Calculations on EtCp adsorbed on Ir(211) with rev-vdW-DF2 yield a net Bader charge on the adsorbate of -0.12 e, a work function change on adsorption (one adsorbate per 1.09 nm²) of -0.92 eV and a highest harmonic wavenumber of the adsorbate of 3094 cm-1.
Calculations on CCCCC adsorbed on Si-terminated C54-TiSi2(111) with rev-vdW-DF2 yield a net Bader charge on the adsorbate of -5.42 e, a work function change on adsorption (one adsorbate per 1.36 nm²) of 0.13 eV and a highest harmonic wavenumber of the adsorbate of 1188 cm-1.
Calculations on CF4 adsorbed on Si(100)-(2×1), with one OH and one H on each dimer, and every OH on the same side of the row (coverage 0.85 per nm², intact) with r²SCAN+rVV10 yield a net Bader charge on the adsorbate of -0.03 e and a vacuum level shift on adsorption of 0.00 eV.
Calculations on SiCl2OC(CH3)(CHC(CH3)(O)) adsorbed on Ni/Si-terminated NiSi(010) (axes b < a < c) with rev-vdW-DF2 yield a net Bader charge on the adsorbate of -1.68 e, a work function change on adsorption (one adsorbate per 1.73 nm²) of -0.34 eV and a highest harmonic wavenumber of the adsorbate of 3037 cm-1.
Calculations on BuPO3H2 adsorbed on TiN(111), with a full layer of O in the places of the next N, and H on one O in three (coverage 0.62 per nm², intact) with r²SCAN+rVV10 (remark: an idealized termination) yield a net Bader charge on the adsorbate of -0.02 e and a work function change on adsorption of 0.10 eV.
With rev-vdW-DF2, we obtain for Ru(chd) adsorbed on Ru(0001) precovered with 7.5 CO per nm² (1.59 nm² cell, chd: 1,3-cyclohexadiene) a net Bader charge on the adsorbate of 0.46 e, a work function change on adsorption of -0.71 eV and a highest harmonic wavenumber of the adsorbate of 3113 cm-1.
With r²SCAN+rVV10, we obtain for H2S adsorbed on bare Ta(110) (coverage 0.81 per nm², intact) (remark: at best metastable, as a reacted form is lower in r2SCAN+rVV10) a net Bader charge on the adsorbate of -0.34 e and a work function change on adsorption of -0.58 eV.
With r²SCAN+rVV10, we obtain for SiCl4 adsorbed on dried amorphous SiO2, with strained, exposed Si and 1.4 free OH per nm² (coverage 0.69 per nm², intact) (remark: one small patch, and a learned potential made the glass; the surface is metastable, as it has a lower form; at best metastable, as a reacted form is lower in r2SCAN+rVV10) a net Bader charge on the adsorbate of 0.03 e and a vacuum level shift on adsorption of -0.12 eV.
Calculations on H2 on fluorinated alpha-Al2O3(0001) with 15.3 bridge-bonded F per nm² (coverage 0.73 per nm², intact) with r²SCAN+rVV10 yield a net Bader charge on the adsorbate of 0.01 e and a vacuum level shift on adsorption of -0.01 eV.
Calculations on Al(CH3)2Cl adsorbed on Al-terminated γ-TiAl(110) precovered with 8.8 Cl per nm² (1.37 nm² cell) with rev-vdW-DF2 (remark: the surface itself rearranges; the layer rearranges into a lower form than its reference; an adsorbed state may be short-lived; the search may have missed a lower arrangement of the layer; may include a further rebuilding of the surface; the layer is metastable) yield a net Bader charge on the adsorbate of 0.01 e, a work function change on adsorption of 0.11 eV and a highest harmonic wavenumber of the adsorbate of 3023 cm-1.
With rev-vdW-DF2, we obtain for the CH2CHCH adsorbate on the Hf/N-terminated HfN(100) facet a net Bader charge on the adsorbate of -1.23 e, a work function change on adsorption (one adsorbate per 1.03 nm²) of 0.44 eV and a highest harmonic wavenumber of the adsorbate of 2965 cm-1.
Calculations on MoCl2(ads) on C-precovered Mo(110) with an C areal density of 5.3 × 10^14 cm⁻² (1.12 nm² cell) with rev-vdW-DF2 (remark: the surface itself rearranges; the layer has a lower arrangement that the search missed) yield a net Bader charge on the adsorbate of -0.74 e, a work function change on adsorption of -0.27 eV and a highest harmonic wavenumber of the adsorbate of 304 cm-1.